| compound | system | functional | remark | TS energy shift, covered minus clean surface, gas-referenced [eV] |
|---|---|---|---|---|
| reaction Mo(CH2CHCH2)Cp(CO)2* → Mo(cyclo[CCHCHCHCH])(CH2CHCH2)(CO)2* + H* on Mo(321) precovered with 1.8 (Cp) per nm² | slab cell with a surface area of 1.67 nm² | rev-vdW-DF2 | this method missed its lab check on clean surfaces' barriers; the clean surface was searched harder than the layer | 0.56 |
| reaction Ti(CH3CH(CH3)O)4* → Ti(CH3CH(CH3)O)3* + CH3CH(CH3)O* on Si-terminated C54-TiSi2(111) precovered with 7.7 CH3 per nm² | slab cell with a surface area of 1.82 nm² | rev-vdW-DF2 | this method missed its lab check on clean surfaces' barriers; the surface itself rearranges; the layer rearranges into a higher form than its reference, and a lower one may exist; a lower path, on which other bonds change too, may exist; it binds differently on the clean surface | 2.51 |
| reaction Cu(P(CH3)3)(Cp)* → Cu(cyclo[CCHCHCHCH])(P(CH3)3)* + H* on Al-terminated θ-CuAl2(001) precovered with 6.0 C2H5 per nm² | slab cell with a surface area of 1.83 nm² | rev-vdW-DF2 | this method missed its lab check on clean surfaces' barriers; the barrier may be too high, as the path starts above the reactants' lowest state; the surface itself rearranges; the layer rearranges into a higher form than its reference, and a lower one may exist; the search may have missed a lower arrangement of the layer; it binds differently on the clean surface | 3.13 |
| reaction Ir(hfac)(CO)2* → Ir(CO)2* + hfac* on Ir(211) precovered with 7.7 O per nm² | 1.82 nm² cell, hfac: hexafluoroacetylacetonate | r2SCAN+rVV10//rev-vdW-DF2 | the same calculation in rev-vdW-DF2 missed its lab check on clean surfaces' barriers; it binds differently on the clean surface | 3.67 |
| N2H4* → NH2NH* + H* on EtCp-precovered Rh(211) (1.7 EtCp/nm²) | slab cell with a surface area of 1.78 nm² | optB88-vdW//rev-vdW-DF2 | the same calculation in rev-vdW-DF2 missed its lab check on clean surfaces' barriers; the clean surface's cell may differ in width | 0.25 |
| reaction Si2Cl6* → 2 SiCl3* on Si-terminated tetragonal MoSi2(112) precovered with 1.8 C6H6 per nm² | slab cell with a surface area of 1.65 nm² | r2SCAN+rVV10//rev-vdW-DF2 | the same calculation in rev-vdW-DF2 missed its lab check on clean surfaces' barriers; the clean surface's value is doubtful; only an estimate, as no saddle converged; the clean surface's cell may differ in width; further bonds break past the saddle | 0.53 |
| reaction RuCp2* → Ru(Cp)* + (Cp)* on Al-terminated RuAl(100) precovered with 22.3 Ru per nm² | slab cell with a surface area of 1.61 nm² | rev-vdW-DF2 | this method missed its lab check on clean surfaces' barriers; the program warned about an electronic state; the search may have missed a lower arrangement of the layer; it binds differently on the clean surface; the clean surface's value is doubtful | -6.95 |
| reaction Ru(cymene)(chd)* + O* → Ru(cyclo[CH2CHCHCHCHCH])(cymene)* + OH* on Ru(0001) precovered with 7.5 O per nm² | 1.59 nm² cell, chd: 1,3-cyclohexadiene, cymene: p-cymene | RPBE//rev-vdW-DF2 | it binds differently on the clean surface; the clean surface's cell may differ in width | -0.33 |
| SiH3N(CH3)2* → SiH2N(CH3)2* + H* on Si-terminated PtSi(011) (b < a < c) with 6.3 Cl nm⁻² preadsorbed | slab cell with a surface area of 1.58 nm² | optB88-vdW//rev-vdW-DF2 | the same calculation in rev-vdW-DF2 missed its lab check on clean surfaces' barriers; it binds differently on the clean surface | 1.51 |
| the reaction AlH(CH3)2* → Al(CH3)2* + H* on Al/Sc-terminated Al3Sc(111) precovered with 2.5 Me-amd per nm² | 2.03 nm² cell, Me-amd: N,N'-dimethylacetamidinate | optB88-vdW//rev-vdW-DF2 | the same calculation in rev-vdW-DF2 missed its lab check on clean surfaces' barriers; the clean surface was searched harder than the layer; the clean surface's cell may differ in width | -0.02 |
| decomposition of SiHCl3* to SiCl3* + H* over silicon-terminated Mo3Si(110) with preadsorbed fluorine (14.8 atoms/nm²) | slab cell with a surface area of 1.35 nm² | optB88-vdW//rev-vdW-DF2 | the same calculation in rev-vdW-DF2 missed its lab check on clean surfaces' barriers; the layer has a lower arrangement that the search missed; the surface itself rearranges; counts from the reactant's rearranged layer; the top may be too high, as its layer is in a higher form than the reactant's; may include a further rebuilding of the surface; the barrier may be too low, as DFT didn't follow the whole path; it binds differently on the clean surface; the clean surface's value is doubtful | 1.66 |
| Si3H8* + Br* → SiH3SiH2SiH2* + HBr* step on Si-terminated NbSi2(10-12) bearing a Br precoverage of 6.5 atoms per nm² | slab cell with a surface area of 1.53 nm² | optB88-vdW//rev-vdW-DF2 | the same calculation in rev-vdW-DF2 missed its lab check on clean surfaces' barriers; the surface itself rearranges; the layer rearranges into a higher form than its reference, and a lower one may exist; only an estimate, as no saddle converged; it binds differently on the clean surface; the clean surface's value is doubtful | 2.01 |
| the reaction SiH2I2* → SiH2I* + I* on Si-terminated tetragonal WSi2(112) precovered with 4.8 CH3 per nm² | 1.24 nm² cell | r2SCAN+rVV10//rev-vdW-DF2 | the same calculation in rev-vdW-DF2 missed its lab check on clean surfaces' barriers; the barrier may be too high, as the path starts above the reactants' lowest state; the surface itself rearranges; the layer rearranges into a higher form than its reference, and a lower one may exist; it binds differently on the clean surface | 1.50 |
| reaction Ni(CH2CHCH2)(Cp)* → Ni(Cp)* + CH2CHCH2* on Al/Ni-terminated NiAl(110) precovered with 5.3 CH3 per nm² | slab cell with a surface area of 0.94 nm² | rev-vdW-DF2 | this method missed its lab check on clean surfaces' barriers; DFT didn't follow the whole path; the clean surface's value is doubtful; it binds differently on the clean surface | -0.16 |
| splitting of Al(C2H5)3* into Al(C2H5)2* and C2H5* on the aluminum-terminated (110) face of Al3Ta already carrying 5.7 adsorbed bromine atoms per square nanometer | slab cell with a surface area of 1.4 nm² | RPBE//rev-vdW-DF2 | the barrier may be far too high, as the path may not begin at the reactant's lowest pose; the layer rearranges into a higher form than its reference, and a lower one may exist; only an estimate, as no saddle converged; it binds differently on the clean surface; the clean surface's value is doubtful | 0.56 |
| reaction SiH3CH3* → CH3* + SiH3* on Si-terminated MnP-type RhSi(011) (axes b < a < c) precovered with 4.4 PF3 per nm² | slab cell with a surface area of 1.58 nm² | rev-vdW-DF2 | this method missed its lab check on clean surfaces' barriers; only an estimate, as no saddle converged; it binds differently on the clean surface | 0.63 |
| Ta(CH3)3Cl2* dissociation to Ta(CH3)3Cl* + Cl* on the (10-12) face of Si-terminated TaSi2 carrying 6.5 CH3 per nm² | slab cell with a surface area of 1.53 nm² | RPBE//rev-vdW-DF2 | the saddle has no imaginary mode on a rigid slab; the surface itself rearranges; the layer rearranges into a higher form than its reference, and a lower one may exist; it binds differently on the clean surface | 3.40 |